{"compound": "Co3Ir3Ti2", "space_group": "R-3m", "system": "superlattice, 2/2 stacking", "method": "SOGGA", "electronic density of states near the Fermi level (within about 0.4 eV) [states/eV per atom]": 1.080, "spin polarisation of the electronic states near the Fermi level [%]": -20.62, "highest spin magnetic moment among all atomic sites [μ_B]": 0.621}
{"compound": "Hf3Nb3Si2", "space_group": "R32", "system": "superlattice, 1/1 stacking", "method": "r2SCAN", "electronic density of states near the Fermi level (within about 0.4 eV) [states/eV per atom]": 1.075}
{"compound": "Ni2AlSi2", "space_group": "P-3m1", "method": "PBEsol", "electronic density of states near the Fermi level (within about 0.4 eV) [states/eV per atom]": 0.300}
{"compound": "Al2NbTi", "space_group": "P4/mmm", "system": "superlattice, 2/2 stacking", "method": "HSE06", "electronic density of states near the Fermi level (within about 0.4 eV) [states/eV per atom]": 0.468, "isotropic Young's modulus in the Voigt–Reuss–Hill (VRH) scheme [GPa]": 201.1, "C11 [GPa]": 303.0, "C12 [GPa]": 40.51, "C13 [GPa]": 87.67, "C33 [GPa]": 216.1}
{"compound": "TaTi", "space_group": "Pmma", "system": "superlattice, 2/2 stacking", "method": "PBEsol", "electronic density of states near the Fermi level (within about 0.4 eV) [states/eV per atom]": 1.233}
{"compound": "Ag2BaCa2Sr", "space_group": "Amm2", "system": "superlattice, 1/1 stacking", "method": "LDA", "electronic density of states near the Fermi level (within about 0.4 eV) [states/eV per atom]": 0.876}
{"compound": "Ga4LaPt4Y", "space_group": "P4mm", "system": "superlattice, 1/1 stacking", "method": "AM05", "electronic density of states near the Fermi level (within about 0.4 eV) [states/eV per atom]": 0.578}
{"compound": "Ag6InSn", "space_group": "Cmme", "system": "2 + 2 superlattice", "method": "PBEsol", "electronic density of states near the Fermi level (within about 0.4 eV) [states/eV per atom]": 0.256}
{"compound": "TaS2", "space_group": "R-3m", "method": "SCAN", "electronic density of states near the Fermi level (within about 0.4 eV) [states/eV per atom]": 0.459}
{"compound": "CGaHf2", "space_group": "R3m", "method": "r2SCAN", "electronic density of states near the Fermi level (within about 0.4 eV) [states/eV per atom]": 0.302}
{"compound": "CuNiRh8", "space_group": "P4/mmm", "system": "superlattice, 1/1 stacking", "method": "LAK", "electronic density of states near the Fermi level (within about 0.4 eV) [states/eV per atom]": 1.336}
{"compound": "MoNi4V", "space_group": "Pmmm", "system": "superlattice, 1/1 stacking", "method": "LDA", "electronic density of states near the Fermi level (within about 0.4 eV) [states/eV per atom]": 0.803}
{"compound": "SeTeZr2", "space_group": "Pmc2_1", "system": "superlattice, 1/1 stacking", "method": "r2SCAN-L", "electronic density of states near the Fermi level (within about 0.4 eV) [states/eV per atom]": 0.431}
{"compound": "Ir2SnGe", "space_group": "Pbcm", "system": "2 + 2 superlattice", "method": "SOGGA", "electronic density of states near the Fermi level (within about 0.4 eV) [states/eV per atom]": 0.370}
{"compound": "GeS4Sc6Si", "space_group": "Pmmn", "system": "superlattice, 2/2 stacking", "method": "LDA", "electronic density of states near the Fermi level (within about 0.4 eV) [states/eV per atom]": 0.339}
{"compound": "HfS4Ti", "space_group": "P-6m2", "system": "superlattice, 1/1 stacking", "method": "LDA", "electronic density of states near the Fermi level (within about 0.4 eV) [states/eV per atom]": 0.457}
{"compound": "CoNbRu", "space_group": "P6_3/mmc", "method": "r2SCAN", "remark": "doubtful: the average over energy may be far from the value at the Fermi level itself, and can even change the other way", "electronic density of states near the Fermi level (within about 0.4 eV) [states/eV per atom]": 0.637}
{"compound": "AlCu2InV2", "space_group": "P4/nmm", "system": "superlattice, 2/2 stacking", "method": "PBEsol", "electronic density of states near the Fermi level (within about 0.4 eV) [states/eV per atom]": 0.576}
{"compound": "As2Cu2GeSiTe2", "space_group": "R3m", "system": "superlattice, 2/2 stacking", "method": "PBEsol", "electronic density of states near the Fermi level (within about 0.4 eV) [states/eV per atom]": 0.294}
{"compound": "Nb3Pt2Ta3", "space_group": "R-3", "system": "superlattice, 2/2 stacking", "method": "TASK", "electronic density of states near the Fermi level (within about 0.4 eV) [states/eV per atom]": 0.926}
{"compound": "TaSe2 (tantalum diselenide)", "space_group": "R-3m", "method": "MS-B86bl", "electronic density of states near the Fermi level (within about 0.4 eV) [states/eV per atom]": 0.475}
{"compound": "In2SeS", "space_group": "P4/nmm", "system": "4 + 4 superlattice", "method": "HSE12s", "remark": "doubtful: the k-mesh, or the interpolation on it, may be too coarse", "electronic density of states near the Fermi level (within about 0.4 eV) [states/eV per atom]": 0.357}
{"compound": "GeIr2NbSiTi", "space_group": "P3m1", "system": "superlattice, 1/1 stacking", "method": "PBEsol", "remark": "doubtful: the cells may differ in a second way, such as a distortion that only some of them made, so their differences needn't come from the stated change", "electronic density of states near the Fermi level (within about 0.4 eV) [states/eV per atom]": 0.476}
{"compound": "CNNbZr", "space_group": "Pmma", "method": "TPSS", "electronic density of states near the Fermi level (within about 0.4 eV) [states/eV per atom]": 0.310}
{"compound": "FeNiPtV", "space_group": "P4/mmm", "system": "superlattice, 1/1 stacking", "method": "LDA", "remark": "doubtful", "electronic density of states near the Fermi level (within about 0.4 eV) [states/eV per atom]": 0.927, "spin polarisation of the electronic states near the Fermi level [%]": -48.54, "highest spin magnetic moment among all atomic sites [μ_B]": 1.750}
{"compound": "MgZr2", "space_group": "R-3m", "method": "r2SCAN", "electronic density of states near the Fermi level (within about 0.4 eV) [states/eV per atom]": 0.738}
{"compound": "FeO6RuSr2", "space_group": "Fm-3m", "method": "PBEsol+SOC", "electronic density of states near the Fermi level (within about 0.4 eV) [states/eV per atom]": 0.640, "highest spin magnetic moment among all atomic sites [μ_B]": 3.665, "maximum on-site orbital magnetic moment (absolute value) [μ_B]": 0.078}
{"compound": "HfInMgZr", "space_group": "Pmmm", "system": "superlattice, 2/2 stacking", "method": "MVS", "electronic density of states near the Fermi level (within about 0.4 eV) [states/eV per atom]": 0.771}
{"compound": "Hf2RhRu", "space_group": "P4/mmm", "system": "superlattice, 1/1 stacking", "method": "LDA", "electronic density of states near the Fermi level (within about 0.4 eV) [states/eV per atom]": 0.687}
{"compound": "AgCu2", "space_group": "Cmcm", "method": "PBEsol", "electronic density of states near the Fermi level (within about 0.4 eV) [states/eV per atom]": 0.284}
{"compound": "FeNi4Pd", "space_group": "P-3m1", "system": "superlattice, 2/2 stacking", "method": "LDA", "electronic density of states near the Fermi level (within about 0.4 eV) [states/eV per atom]": 1.375, "spin polarisation of the electronic states near the Fermi level [%]": -52.20, "highest spin magnetic moment among all atomic sites [μ_B]": 2.518}
{"compound": "GeLa2Lu2OSi", "space_group": "P4/mmm", "system": "superlattice, 2/2 stacking", "method": "HSE12s", "electronic density of states near the Fermi level (within about 0.4 eV) [states/eV per atom]": 0.622}